Cd2Ge2P3As (space group C2); r2SCAN+rVV10; directionally averaged hole effective mass (harmonic mean): 0.153 m_0
(001) Pd4PtRh surface (space group C2/m), d_slab = 4.2 Å; hybrid DFT (HSE06) (remark: doubtful: it includes the strain energy of another functional's geometry); surface energy γ: 1.6 J/m²
rhombohedral antimony tritelluride (space group R-3m), niobium replacing antimony (Nb_Sb), on 1 of 14 sublattice sites; hybrid DFT (HSE06) (remark: doubtful); theoretical widest gap in the density of states around EF: 0.428 eV; theoretical HOMO-LUMO gap: 0.428 eV [measured: undoped Sb2Te3 (rhombohedral, R-3m): band gap 0.3 eV]
Ga2CuTi6 (space group P-62m); DFT (r2SCAN); unit cell dimension a: 7.292 Å; c lattice constant: 3.140 Å; density: 5.628 g/cm3; average nearest-neighbour interatomic distance: 2.622 Å; avg. distance from Ga to its 9 NNs: 2.726 Å
InAu4 (space group C2/m); SCAN+rVV10; average DOS within approximately ±0.4 eV of the Fermi level: 0.284 states/eV per atom
Nb3HfCa4N8 (space group R-3m), neutral nitrogen monovacancy (V_N) (next to 3 Ca and 3 Nb), supercell of 32 atoms; DFT (r2SCAN); average outward displacement of the defect's nearest neighbors: 0.069 Å; maximum atomic displacement in the host lattice: 0.108 Å
VTiZr2N4 (space group R3m), iron replacing vanadium (Fe_V), on 1 of 4 sublattice sites; DFT (r2SCAN); degree of spin polarisation around EF: 13.56 %; net spin magnetic moment per cell: 8.82 μB; maximum local spin moment: 3.416 μB
In6N2P3Sb (space group Pm); OFR2; average DOS within approximately ±0.4 eV of the Fermi level: 0.099 states/eV per atom
SiSn (space group Pnnm); DFT (r2SCAN); formation energy from the elements: 0.1 eV atom⁻¹
H4MnPO5F (space group P-1); hybrid DFT (HSE06); theoretical widest gap in the density of states around EF: 5.098 eV; theoretical HOMO-LUMO gap: 5.098 eV; maximum local spin moment: 4.460 μB
Zr2HfB6 (space group P6/mmm), tantalum replacing zirconium (Ta_Zr), on 1 of 12 sublattice sites; DFT (PBEsol); average DOS within approximately ±0.4 eV of the Fermi level: 0.119 states/eV per atom
(001) pyrite-type palladium dinitride surface, d_slab = 7.3 Å; DFT (PBEsol); average nearest-neighbour interatomic distance: 1.495 Å; film thickness measured between the outermost atomic centers: 5.984 Å; smallest interatomic separation: 1.221 Å
PbRhZrLi (space group F-43m); PBEsol+DMFT; largest long-lived d-shell local moment in the paramagnetic state: 0.024 μB; highest instantaneous on-site magnetic moment of the d electrons: 1.185 μB
(11-20) Al2Nb3ZrC2 surface (space group P3m1), d_slab = 7.8 Å; DFT (r2SCAN); average DOS within approximately ±0.2 eV of the Fermi level: 0.536 states/eV per atom
MgZr2In5 (space group Pbam), Cd substituting for In (site 2 of 3), 1 in 20; hybrid DFT (HSE06); average DOS within approximately ±0.4 eV of the Fermi level: 0.306 states/eV per atom
Si3C2Ge (space group P1), aluminum replacing silicon (Al_Si) (site 1 of 6), on 1 of 12 sublattice sites; DFT (r2SCAN); substitution energy E_sub: -0.4 eV
YGaGe (space group P3m1), (11-20) surface, 10.3 Å film; DFT (PBEsol); work function Φ: 4.1 eV
PtBaTe (space group P63/mmc), neutral barium monovacancy (V_Ba), supercell of 24 atoms; hybrid DFT (HSE06); theoretical HOMO-LUMO gap: 0.000 eV
Re2SSeTe2 (space group P-1), atomically thin sheet, 2-layer-thick film; rVV10; cleavage energy Ecl: 0.5 J/m²
La2Ni2Sn (space group P4/mbm), neutral La vacancy, 30-atom cell, from the pure elements; AM05 (remark: doubtful: it includes the strain energy of another functional's geometry); E_form: 3.8 eV
TiNbSi (space group P-62m), (10-10) surface, 17.6 Å film; mBEEF; work function Φ: 4.1 eV
Sn7SiGe8 (space group P1), neutral Si-on-Sn antisite (site 1 of 7), 32-atom cell, from the pure elements; LAK (remark: doubtful: it includes the strain energy of another functional's geometry); E_form: 0.1 eV
WMoNb2B2 (space group Pm); TM; average DOS within approximately ±0.4 eV of the Fermi level: 0.334 states/eV per atom
(010) Pb5SSe2Te2 surface (space group C2/m), d_slab = 6.6 Å; DFT (r2SCAN); surface energy γ: 0.5 J/m²
Ga5MgO8 (space group F-43m); DFT (r2SCAN); volume: 11 Å³/atom
NiRh5, (110)-oriented film, ~8 Å thick ({100} of the parent cubic lattice); DFT (r2SCAN); theoretical bandgap: 0.0 eV
(110) PdCoV2 surface (space group P4/mmm), d_slab = 5.5 Å; DFT (PBEsol); work function Φ: 4.5 eV
(10-11) Zn4AgAu2 surface (space group R-3m), d_slab = 11.1 Å; DFT (r2SCAN); average nearest-neighbour interatomic distance: 2.574 Å; film thickness measured between the outermost atomic centers: 9.975 Å; smallest interatomic separation: 2.551 Å
GeF2 (space group P212121), Bi substituting for Ge, 1 in 8; rVV10; net spin magnetic moment per cell: 1 μB; maximum local spin moment: 0.259 μB
PbHf3 (space group Pm-3m); DFT (r2SCAN); bulk modulus B: 111 GPa
Pt9TaHf2 (space group P4/mmm), neutral hafnium monovacancy (V_Hf), supercell of 24 atoms; DFT (PBEsol); average DOS within approximately ±0.4 eV of the Fermi level: 0.397 states/eV per atom
Ti4Co3IrRh4 (space group P2/c); DFT (PBEsol); volume: 13 Å³/atom